Within DFT (LDA), Al$_{2}$Cu [P$\bar{3}$m1, trigonal] (ε$_{biax}$ = +2.4% in the (0001) plane) is found to have a density of states within about 0.2 eV of the Fermi level of 0.249 states/eV per atom. Within DFT (LDA), CuCdS$_{2}$ [P$\bar{4}$m2, tetragonal] is found to have a density of states within about 0.2 eV of the Fermi level of 0.783 states/eV per atom and a mean Fermi velocity of 2.998 10⁵ m/s.